Simulation summary

cleavage of the SiH3SiH–H bond in gas-phase Si2H5; CCSD(T)//ωB97X-D3(BJ) (remark: not checked against measurements); ΔE_diss(0 K) 3.01 eV